reconstructed amorphous InGaZnO4 with OH, plus 1.7 HCl per nm², recoil ejection of Cl from the surface, kick along the outward normal to the Cl atom, which has 1 Cl-Ga bond to the surface and is outermost, 1.16 nm² cell at 0 K; DFT-r2SCAN (remark: not checked against measurements; a learned potential made the glass); E_removal (neutral Cl to infinite separation, unrelaxed) 4.59 eV
amorphous HfO2 bearing F, in a rearranged configuration, recoil ejection of HfF from the surface, kick along the outward normal to the group HfF as a whole with ligands that it shared with its neighbours, which has 4 Hf-O, 2 Hf-F and 1 F-Hf bonds to the surface and whose Hf lies 3.49 Å below the highest atom, 1.19 nm² cell at 0 K; r²SCAN+rVV10 on r²SCAN geometries (remark: not checked against measurements; a learned potential made the glass); energy required to fully detach neutral HfF without re-optimisation of either fragment 22.13 eV
AlN(0001), with NH2 on three in four of the top Al atoms and NH3 on the rest, then modified (NH2 replaced by F: 1.0 per nm²), recoil ejection of F from the surface, kick along the outward normal to the F atom, which has 1 F-Al bond to the surface and lies 0.80 Å below the highest atom, 1.00 nm² cell at 0 K; DFT-r2SCAN (remark: not checked against measurements); E_removal (neutral F to infinite separation, unrelaxed) 7.39 eV
initially bare Cu(111), then modified (added Br: 4.6 per nm²), recoil ejection of CuBr from the surface, kick along the outward normal to the group CuBr as a whole with ligands that it shared with its neighbours, which has 9 Cu-Cu and 2 Br-Cu bonds to the surface and whose Cu lies 2.02 Å below the highest atom, 0.66 nm² cell at 0 K; PBEsol on r²SCAN geometries (remark: the same calculation in r2SCAN missed its lab check on differences between elements' cohesive energies); energy required to fully detach neutral CuBr without re-optimisation of either fragment 5.06 eV
Si0.5Ge0.5(100)-(2 × 1) with singly H-capped dimer atoms and 1.6 × 10¹⁴ cm⁻² of H replaced by F, recoil ejection of SiF from the surface, kick along the outward normal to the group SiF as a whole, which has 1 Si-Si and 2 Si-Ge bonds to the surface and whose Si lies 1.55 Å below the highest atom, 1.22 nm² cell at 0 K; RPBE on r²SCAN geometries (remark: not checked against measurements); energy required to fully detach neutral SiF without re-optimisation of either fragment 5.20 eV
initially bare Ge(100), with buckled dimers (p(2×2)), then modified (added O: 0.8 per nm²), recoil ejection of Ge from the surface, kick along the outward normal to the Ge atom, which has 2 Ge-Ge and 1 Ge-O bonds to the surface and lies 0.07 Å below the highest atom, 1.28 nm² cell at 0 K; DFT-r2SCAN (remark: this method missed its lab check on differences between elements' cohesive energies); E_removal (neutral Ge to infinite separation, unrelaxed) 5.76 eV
initially bare TiN(100), then modified (added O: 8.4 per nm²), recoil ejection of TiO from the surface, kick along the outward normal to the group TiO as a whole with ligands that it shared with its neighbours, which has 1 Ti-N, 3 Ti-O and 1 O-Ti bonds to the surface and whose Ti lies 0.25 Å below the highest atom, 0.71 nm² cell at 0 K; DFT-r2SCAN (remark: not checked against measurements); energy required to fully detach neutral TiO without re-optimisation of either fragment 15.69 eV
rearranged form of amorphous Al2O3 with F, then modified (O replaced by 2 F: 5.4 per nm²), recoil ejection of AlF from the surface, kick along the outward normal to the group AlF as a whole with ligands that it shared with its neighbours, which has 1 Al-O, 3 Al-F and 1 F-Al bonds to the surface and whose Al lies 2.14 Å below the highest atom, 1.11 nm² cell at 0 K; HSE06 on r²SCAN geometries (remark: not checked against measurements; a learned potential made the glass); energy required to fully detach neutral AlF without re-optimisation of either fragment 13.69 eV
GaN(0001) with OH on three in four of the top Ga atoms and H2O on the rest, recoil ejection of Ga(OH) from the surface, kick along the outward normal to the group Ga(OH) as a whole, which has 3 Ga-N bonds to the surface and whose Ga lies 2.34 Å below the highest atom, 1.05 nm² cell at 0 K; RPBE on r²SCAN geometries (remark: not checked against measurements); energy required to fully detach neutral Ga(OH) without re-optimisation of either fragment 5.57 eV
surface formed when 10.2 Cl atoms per nm² are added to clean Si(100) with p(2×2) dimer buckling, recoil ejection of Cl from the surface, kick along the outward normal to the Cl atom, which has 1 Cl-Si bond to the surface and is outermost, 1.18 nm² cell at 0 K; HSE06 on r²SCAN geometries (remark: the same calculation in r2SCAN missed its lab check on differences between elements' cohesive energies); E_removal (neutral Cl to infinite separation, unrelaxed) 4.30 eV
initially clean Mo(110) with 14.3 N atoms added per nm², recoil ejection of N from the surface, kick along the outward normal to the N atom, which has 2 N-Mo bonds to the surface and is outermost, 0.84 nm² cell at 0 K; RPBE on r²SCAN geometries (remark: the same calculation in r2SCAN missed its lab check on differences between elements' cohesive energies); E_removal (neutral N to infinite separation, unrelaxed) 6.76 eV
monolayer of MoS2 to which 2.9 F per nm² have been added, recoil ejection of S2MoF3 from the surface, kick along the outward normal to the group S2MoF3 as a whole, which has 2 S-Mo bonds to the surface and whose S lies 3.93 Å below the highest atom, 1.40 nm² cell at 0 K; PBEsol on r²SCAN geometries (remark: not checked against measurements); energy required to fully detach neutral S2MoF3 without re-optimisation of either fragment 3.48 eV
β-Si3N4(0001) with 6.0 NH2 and 6.0 NH per nm², then modified (added HF: 0.7 per nm²), recoil ejection of SiF(NH2) from the surface, kick along the outward normal to the group SiF(NH2) as a whole, which has 2 Si-N bonds to the surface and whose Si lies 1.57 Å below the highest atom, 1.50 nm² cell at 0 K; HSE06 on r²SCAN geometries (remark: not checked against measurements); energy required to fully detach neutral SiF(NH2) without re-optimisation of either fragment 8.52 eV
(2×1)-O phase on W(110), with half a monolayer of O in threefold hollow sites, recoil ejection of O from the surface, kick 25° from the outward normal at a random open azimuth to the O atom, which has 3 O-W bonds to the surface and is outermost, 1.13 nm² cell at 0 K; DFT-r2SCAN (remark: this method missed its lab check on differences between elements' cohesive energies); E_removal (neutral O to infinite separation, unrelaxed) 7.39 eV
α-cristobalite SiO2(101) with 4.9 F per nm², then modified (O replaced by 2 F: 3.7 per nm²), recoil ejection of OSiF3 from the surface, kick along the outward normal to the group OSiF3 as a whole, which has 1 O-Si bond to the surface and whose O lies 2.54 Å below the highest atom, 1.63 nm² cell at 0 K; r²SCAN+rVV10 on r²SCAN geometries (remark: not checked against measurements); energy required to fully detach neutral OSiF3 without re-optimisation of either fragment 6.71 eV
initially bare cubic TaN(100), then modified (added O: 2.6 per nm²), recoil ejection of O from the surface, kick along the outward normal to the O atom, which has 1 O-Ta bond to the surface and is outermost, 0.77 nm² cell at 0 K; r²SCAN+rVV10 on r²SCAN geometries (remark: not checked against measurements; may be of another electronic state than r2SCAN's; r2SCAN probably overstates the slab's magnetism); E_removal (neutral O to infinite separation, unrelaxed) 8.68 eV
initially clean Ru(0001) with 15.9 Cl atoms added per nm², recoil ejection of Cl from the surface, kick along the outward normal to the Cl atom, which has 1 Cl-Ru bond to the surface and is outermost, 0.76 nm² cell at 0 K; PBEsol on r²SCAN geometries (remark: the same calculation in r2SCAN missed its lab check on differences between elements' cohesive energies); E_removal (neutral Cl to infinite separation, unrelaxed) 3.21 eV
rearranged form of fluorinated wurtzite ZnO(10-10), with F, recoil ejection of F from the surface, kick along the outward normal to the F atom, which has 2 F-Zn bonds to the surface and is outermost, 1.34 nm² cell at 0 K; PBEsol on r²SCAN geometries (remark: not checked against measurements); E_removal (neutral F to infinite separation, unrelaxed) 5.54 eV
initially clean Al(100) with 3.1 Cl atoms added per nm², recoil ejection of AlCl from the surface, kick along the outward normal to the group fragment of 1 Al and 1 Cl as a whole with ligands that it shared with its neighbours, which has 6 Al-Al and 1 Cl-Al bonds to the surface and whose Al lies 3.98 Å below the highest atom, 1.27 nm² cell at 0 K; PBEsol on r²SCAN geometries (remark: the same calculation in r2SCAN missed its lab check on differences between elements' cohesive energies); frozen-atom removal energy (to take neutral fragment of 1 Al and 1 Cl far away with every atom frozen) 3.30 eV
pristine rutile SnO2(110), recoil ejection of Sn from the surface, kick along the outward normal to the Sn atom, which has 5 Sn-O bonds to the surface and lies 1.59 Å below the highest atom, 1.29 nm² cell at 0 K; HSE06 on r²SCAN geometries (remark: not checked against measurements); E_removal (neutral Sn to infinite separation, unrelaxed) 15.48 eV